Crystal; Space group; System; Theory; Remark; Result
CsBSe3; P21/c; -3% [010] uniaxial strain, lateral dimensions fixed; GGA-PBEsol; doubtful; reciprocal of the direction-averaged inverse hole effective mass 1.114 m₀
Ruddlesden-Popper Sr2SnO4; I4/mmm; +2% biaxial strain in the (100) plane; vdW-DF-cx; -; reciprocal of the direction-averaged inverse hole effective mass 1.361 m₀
CsBiF4; R-3m; -; r²SCAN; -; reciprocal of the direction-averaged inverse hole effective mass 1.911 m₀
ordered W0.75Mo0.25S2; Pmm2; +1.6% (010) biaxial strain; rev-vdW-DF2; -; reciprocal of the direction-averaged inverse hole effective mass 0.594 m₀
GeO2; Pccn; +4.5% biaxial strain in the (001) plane; GGA-PBE; -; "reciprocal of the direction-averaged inverse hole effective mass 2.549 m₀; strain energy per atom 22.87 meV atom⁻¹; average in-plane normal stress (+ tensile, − compressive) 5.369 GPa"
GeSi5C6; P3m1; lattice fixed to that of SnSi5C6; GGA-PBE; -; reciprocal of the direction-averaged inverse hole effective mass 0.570 m₀
PbTiO3; Pm-3m; on the lattice of PbZrO3; SCAN; doubtful; reciprocal of the direction-averaged inverse hole effective mass 1.722 m₀
ordered Ga0.5Al0.5P; P3m1; +1% [0001] uniaxial strain; r²SCAN; -; "reciprocal of the direction-averaged inverse hole effective mass 0.336 m₀; strain energy per atom 1.139 meV atom⁻¹; uniaxial stress (tension positive) 1.778 GPa"
Li2SrSnS4; I-42m; external pressure of 3 GPa; optB88-vdW; -; reciprocal of the direction-averaged inverse hole effective mass 0.776 m₀
Li2ScAlO4; P-3m1; -; GGA-PBE; -; reciprocal of the direction-averaged inverse hole effective mass 1.118 m₀
ordered Hf0.25Zr0.75S2; I-42m; -; r²SCAN; -; reciprocal of the direction-averaged inverse hole effective mass 0.527 m₀
silver copper sulfide; Pnma; +1.5% [010] uniaxial strain, lateral dimensions fixed; WC; -; reciprocal of the direction-averaged inverse hole effective mass 0.701 m₀
cubic SrTiO3; Pm-3m; +1.5% biaxial strain in the (001) plane; r²SCAN; doubtful; reciprocal of the direction-averaged inverse hole effective mass 1.209 m₀
CaPbSn2O6; P4/mmm; -; GGA-PBE; doubtful; reciprocal of the direction-averaged inverse hole effective mass 1.761 m₀
YSc4N5; I4/m; -; r²SCAN; -; "reciprocal of the direction-averaged inverse hole effective mass 0.361 m₀; VRH shear modulus G 154.3 GPa; E_Hill 368.1 GPa; single-crystal elastic constant C11 400.8 GPa; single-crystal elastic constant C12 98.36 GPa"
ordered AlSb0.5As0.5; P-4m2; -; r²SCAN; -; "reciprocal of the direction-averaged inverse hole effective mass 0.224 m₀; VRH shear modulus G 37.86 GPa; E_Hill 94.99 GPa; single-crystal elastic constant C11 122.1 GPa; single-crystal elastic constant C12 24.43 GPa"